{"formula": "B2NpO6", "sg": "C2", "xc": "r2SCAN+rVV10", "bulk modulus [GPa]": 54}